DFT results

## hexagonal WO₃ [P6/mmm, hexagonal]
DFT-HSE06 results
theoretical minimum direct band gap: 2.503 eV
measured: WO3 (P21/c): smallest direct gap 3.5 eV (direct optical gap, photoelectrochemical)

## ScYO₃(11-20) surface [R3c, rhombohedral], t_film = 8.3 Å
DFT-PBEsol results
average nearest-neighbor distance ⟨dNN⟩: 2.077 Å
slab thickness d between the centres of the outermost atoms: 7.077 Å
shortest interatomic distance: 1.991 Å

## ZrO₂, (100) surface slab, ~8 Å thick, outermost O replaced by Se
DFT (LDA) results
theoretical Eg: 1.77 eV

## Mo₃W [Cmmm, orthorhombic]
DFT-r2SCAN results
DOS within ~0.2 eV of EF: 0.540 states/eV per atom
Fermi velocity averaged over the Fermi surface: 7.716 10⁵ m/s

## Cu [Fm-3m]
WC results
DOS within ~0.4 eV of EF: 0.318 states/eV per atom

## Ti₂ZrHf₂N₅ [Imm2, orthorhombic]
r²SCAN+rVV10 results
DOS within ~0.2 eV of EF: 0.349 states/eV per atom

## ZnCo₄FeO₈ [R3m, rhombohedral]
DFT-PBEsol results
theoretical Eg: 0.00 eV

## Ca4SnPbO8 [P2/m]
DFT-PBE results
formation energy per atom: -2.30 eV per atom

## SnTi₃ [Pm-3m, cubic]
DFT (LDA) results
remark: doubtful: it includes the strain energy of another functional's geometry
formation energy per atom: -0.30 eV per atom

## epsilon-InSe, Hᵢ×, biaxially strained by -2% in the (0001) plane, supercell of 32 atoms, indium-rich
PBE+D3(BJ) results
formation enthalpy: 1.49 eV

## GaInSe₂ [R3m, rhombohedral], two-dimensional structure, 2-layer-thick film
HSE06@PBE results
remark: doubtful
CBM depth below vacuum: 4.43 eV

## Cd3ZnO4 [C2/m], (010) surface, 4.9 Å film
DFT-PBE results
average nearest-neighbor distance ⟨dNN⟩: 2.037 Å
slab thickness d between the centres of the outermost atoms: 4.162 Å
shortest interatomic distance: 1.846 Å